Computed values

Task: estimate the DFT-HSE06 result for a defect pair of Cl replacing O and N replacing O in monoclinic ZrO2 (charge +1, spin 1/2, on the O site with 3 Zr at a mean 2.09 Å and the O site with 3 Zr at a mean 2.09 Å, about C1 symmetry, nucleus: O with 4 Zr at 2.19 to 2.31 Å, 2.89 Å from the atom with the most spin) (remark: this charge is never the stable one).
Answer: net p-electron spin within the atom's projector augmented-wave sphere 0.013 electrons

Task: estimate the DFT-HSE06 result for a defect pair of Ca replacing Ga and In replacing Ga in β-Ga2O3 (charge 0, spin 1/2, on the Ga site with 6 O at a mean 2.00 Å and the Ga site with 6 O at a mean 2.00 Å, about C1 symmetry, nucleus: O with 3 Ga at 1.84 to 1.97 Å, 2.79 Å from the atom with the most spin).
Answer: net p-electron spin within the atom's projector augmented-wave sphere 0.055 electrons

Task: estimate the DFT-HSE06 result for a defect pair of C replacing O and Mg replacing Hf in monoclinic HfO2 (P2_1/c) (charge 0, spin 1, on the O site with 3 Hf at a mean 2.08 Å, about C1 symmetry, nucleus: O with 3 Hf at 2.13 to 2.18 Å and 1 Mg at 2.29 Å, 2.68 Å from the atom with the most spin) (remark: the ground state is unsure).
Answer: net p-electron spin within the atom's projector augmented-wave sphere 0.026 electrons

Q: What does DFT-HSE06 give for a defect pair of Al replacing Si and a H interstitial in zircon-type ZrSiO4 (charge +1, spin 1/2, about C1 symmetry, nucleus: O with 1 Si at 1.64 Å and 2 Zr at 2.19 to 2.32 Å, 2.79 Å from the atom with the most spin)?
A: The net p-electron spin within the atom's projector augmented-wave sphere is 0.020 electrons.

Q: What does DFT-HSE06 give for Na on Mg's site next to Na on Mg's site in MgO (Fm-3m) (charge -1, spin 1/2, about C2v symmetry, nucleus: O with 4 Mg at 2.00 to 2.07 Å and 2 Na at 2.21 Å, 3.37 Å from the atom with the most spin) (remark: HSE06, which gave the structure, may spread the hole too far)?
A: The net p-electron spin within the atom's projector augmented-wave sphere is 0.025 electrons.

Task: estimate the DFT-HSE06 result for F on O's site next to Ga on Sn's site in rutile SnO2 (P42/mnm) (charge +1, spin 1/2, about Cs symmetry, nucleus: O with 1 Ga at 1.97 Å and 2 Sn at 2.09 to 2.10 Å, 2.77 Å from the atom with the most spin, mean of 2 alike).
Answer: net p-electron spin within the atom's projector augmented-wave sphere 0.026 electrons

Task: estimate the DFT-HSE06 result for As on Ge's site next to a vacancy of O in rutile GeO2 (P42/mnm) (charge 0, spin 1/2, about Cs symmetry, nucleus: O with 3 Ge at 1.86 to 1.96 Å, 1.96 Å from the atom with the most spin, mean of 2 alike) (remark: this charge is never the stable one).
Answer: net p-electron spin within the atom's projector augmented-wave sphere 0.041 electrons

Q: What does DFT-HSE06 give for a defect pair of C replacing Al and Ga replacing Al in α-Al2O3 (charge +2, spin 1/2, about C1 symmetry, nucleus: O with 3 Al at 1.86 to 2.02 Å, with the most spin)?
A: The net p-electron spin within the atom's projector augmented-wave sphere is 0.622 electrons.

Q: What does DFT-HSE06 give for F on O's site next to Zr on Y's site in cubic Y2O3 (Ia-3) (charge +1, spin 1/2, on the Y site with 6 O at a mean 2.28 Å, about C1 symmetry, nucleus: O with 4 Y at 2.24 to 2.31 Å, 4.19 Å from the atom with the most spin)?
A: The net p-electron spin within the atom's projector augmented-wave sphere is 0.012 electrons.

Task: estimate the DFT-HSE06 result for a defect pair of Fe replacing Ga and S replacing N in GaN (charge 0, spin 2, about Cs symmetry, nucleus: N with 4 Ga at 1.96 to 1.97 Å, 2.8 Å from the atom with the most spin).
Answer: net p-electron spin within the atom's projector augmented-wave sphere 0.015 electrons

Task: estimate the DFT-HSE06 result for a defect pair of Ag replacing Zn and Sn replacing Zn in ZnO (charge +2, spin 1/2, about C1 symmetry, nucleus: O with 3 Zn at 1.98 Å and 1 Ag at 2.15 Å, 2.15 Å from the atom with the most spin).
Answer: net p-electron spin within the atom's projector augmented-wave sphere 0.198 electrons

Q: What does DFT-HSE06 give for a defect pair of B replacing Si and F replacing O in Si2N2O (Cmc2_1) (charge -1, spin 1/2, about C1 symmetry, nucleus: N with 3 Si at 1.70 to 1.80 Å, 1.8 Å from the atom with the most spin) (remark: this charge is never the stable one)?
A: The net p-electron spin within the atom's projector augmented-wave sphere is 0.006 electrons.